PBEsol on HSE06 geometries predicts that a defect pair of a C interstitial and vanadium incorporated on the Si sublattice in 4H-silicon carbide (space group P63mc) (4H polytype, charge +2, spin 1/2, on the quasi-cubic site of Si, about Cs symmetry, nucleus: Si with 4 C at 1.86 to 1.92 Å, 3.55 Å from the atom with the most spin, mean of 2 alike) (remark: the isotropic part lacks core polarization) has a ²⁹Si isotropic hf coupling (A_xx + A_yy + A_zz)/3 of -59.1 MHz and an anisotropic part b of the silicon-29 hyperfine interaction (where A∥ = a + 2b) of -5.64 MHz.